Computed values

- FrGaP (space group Immm): PBEsol E_f -0.3 eV per atom
- In₂GaAs₂Sb (space group Pm, No. 6): PBEsol E_f -0.2 eV per atom
- TaV₂Ge₂ (space group P4/mbm, No. 127): r²SCAN E_f -0.3 eV per atom
- ordered Ba₀.₅Ca₀.₅As (space group P6̄m2, No. 187): LDA (remark: doubtful: it includes the strain energy of another functional's geometry) E_f -1.1 eV per atom
- Sr₂ZnPBi (space group Cmc2₁, No. 36): vdW-DF3-opt1 E_f -0.9 eV per atom
- Sc₃S₄ (space group Cmmm, No. 65): BEEF-vdW E_f -2.0 eV per atom
- ordered ScSBr₀.₅I₀.₅ (space group Pmm2, No. 25), two-dimensional (2D) nanosheet, layer number N = 1: rVV10 E_f -1.9 eV per atom
- SbAsP6 (space group R3): HSE06 E_f 0.1 eV per atom
- Cs₂InBr₃Cl₂ (space group Cm, No. 8): r²SCAN E_f -1.8 eV per atom
- Au₂ZnAl₂ (space group Pmmn, No. 59): optB88-vdW (remark: doubtful: it includes the strain energy of another functional's geometry) E_f -0.4 eV per atom
- Zn₅HgS₆ (space group P1, No. 1): rVV10 E_f -0.6 eV per atom
- TiV₃In₂ (space group Amm2, No. 38): HSE06 E_f 0.0 eV per atom